(100) Zn3Cd2S4Se surface in No. 119, 7.9 Å film | DFT (PBEsol) | E_vac − E_CBM: 4.03 eV
HfRhAs in Pnma, neutral B interstitial, 24-atom cell, from the pure elements | MACE-MPA-0 (machine-learned potential) | ΔE_f: 2.03 eV
(110) ZnAg8Au2 surface in No. 12, 7.8 Å film | HSE06 hybrid DFT (remark: doubtful) | D(E) averaged from about 0.2 eV below to about 0.2 eV above E_F: 0.234 states/eV per atom
SrCrO4 in I41/a, V substituting for Cr, 12.5% V | DFT (PBEsol) | total magnetization of the cell: 1 μ_B | maximum atom-resolved spin moment: 0.169 μ_B
chalcopyrite magnesium silicon arsenide, Au replacing Si, 1 in 8 | r2SCAN meta-GGA | substitution energy: 2.51 eV
GaPt2Fe in No. 139 | DFT (PBEsol) | D(E) averaged from about 0.4 eV below to about 0.4 eV above E_F: 0.796 states/eV per atom | near-E_F spin polarization: -67.81 % | maximum atom-resolved spin moment: 2.960 μ_B
Fe3Co2Ga3 in R3m, neutral Co-on-Fe antisite (next to 6 Co, 1 Fe and 7 Ga), 48-atom cell, from the pure elements | PET-OMat-S (machine-learned potential) | ΔE_f: -0.48 eV
CoAs2O6 in P-31m, (10-11) surface, 6.1 Å film | EV93 (remark: not the ground state) | total magnetic moment per atom: 0.33 μ_B/atom
SnPt2Y2 in No. 127, Ni replacing Pt, 1 in 12 | BEEF-vdW | D(E) averaged from about 0.4 eV below to about 0.4 eV above E_F: 0.518 states/eV per atom
SrPt2CuGa in I-4m2 | DFT (PBEsol) | D(E) averaged from about 0.4 eV below to about 0.4 eV above E_F: 0.425 states/eV per atom
CoMo3 in No. 223, Ni replacing Co, 1 in 8 | DFT (PBEsol) | length of lattice vector a: 4.831 angstrom | average of the 12 shortest interatomic distances from the doping site: 2.705 angstrom | relative change in volume per atom: 0.010 %
(110) AlIn4Mg5 surface in No. 123, 8.9 Å film | r2SCAN meta-GGA | D(E) averaged from about 0.2 eV below to about 0.2 eV above E_F: 0.395 states/eV per atom
Ti3Ni4As4 in I-42m, P substituting for As (site 2 of 2), 1 in 12 | r2SCAN meta-GGA | substitution energy: -0.34 eV
Ir4FeLa2Ge3 in No. 115 | DFT (PBEsol) (remark: not the ground state) | D(E) averaged from about 0.4 eV below to about 0.4 eV above E_F: 0.638 states/eV per atom | near-E_F spin polarization: -14.53 % | maximum atom-resolved spin moment: 2.522 μ_B
AlIn5N5As in No. 156, Ge replacing Al, 1 in 4 | r2SCAN+rVV10 | substitution energy: 3.24 eV
Y3GeTe2 in No. 164, neutral interstitial B atom, 24-atom cell | r2SCAN+SOC | D(E) averaged from about 0.4 eV below to about 0.4 eV above E_F: 0.351 states/eV per atom
CoPtO2 in No. 166, Sn replacing Co, 1 in 7 | HSE06 hybrid DFT (remark: doubtful: it includes the strain energy of another functional's geometry) | substitution energy: 1.87 eV
(110) Zn4Rh5Si surface in No. 123, 6.2 Å film | r2SCAN meta-GGA | D(E) averaged from about 0.2 eV below to about 0.2 eV above E_F: 0.694 states/eV per atom
TlCO2H in Pnna, (001) surface, 5.8 Å film | DFT (PBEsol) | IP: 6.35 eV
InTe in I4/mcm, Gd substituting for In (4-fold site), 1 in 16 | TASK | total magnetization of the cell: 7.058 μ_B | maximum atom-resolved spin moment: 6.811 μ_B
Ga3InAg3 in No. 194 | PET-OMat-S (machine-learned potential) | formation energy from the elements: 0.03 eV/atom
(10-10) Ru3Sc3BP2 surface in No. 189, 5.6 Å film | HSE12s | work function: 3.55 eV
Cd2HfTiO6 in R3 | DFT (PBEsol) | calculated electronic band gap: 3.01 eV
(101) L10 IrV surface, 4.4 Å film | DFT (PBEsol) | work function: 4.67 eV
HfIrCoAl in I-4m2 | r2SCAN meta-GGA | D(E) averaged from about 0.4 eV below to about 0.4 eV above E_F: 0.246 states/eV per atom | near-E_F spin polarization: 93.83 % | shear modulus (VRH average): 91.81 GPa | aggregate Young's modulus Y (VRH): 238.5 GPa | elastic stiffness constant C11: 333.4 GPa | elastic stiffness constant C12: 105.6 GPa
Bi3AsSe3 in P21/m | HSE06 hybrid DFT | atomic volume: 31.0 Å^3/atom
PdSr2 in No. 140 | HSE06 hybrid DFT (remark: doubtful: it includes the strain energy of another functional's geometry) | formation energy from the elements: -0.46 eV/atom
(0001) V3Se4 surface in No. 176, 8.3 Å film | DFT-LDA | work function: 4.60 eV
ZrSe2Br2 in No. 2, isolated sheet, 1 layer | SCAN+rVV10 (remark: doubtful: it includes the strain energy of another functional's geometry) | formation energy from the elements: -1.34 eV/atom
CaLaZn in I4mm, (100) surface, 3.6 Å film | r2SCAN meta-GGA | mean NN distance: 3.083 angstrom | distance between the top and bottom atomic planes of the slab: 3.240 angstrom | min. internuclear distance: 2.936 angstrom
W3NbS7Te in No. 156 | HSE06+D3(BJ) | D(E) averaged from about 0.4 eV below to about 0.4 eV above E_F: 0.185 states/eV per atom
Pb5STe4 in C2/m, (010) surface, 6.7 Å film | BEEF-vdW (remark: doubtful: the gap is so narrow that the bands may be crossed or inverted) | calculated electronic band gap: 0.08 eV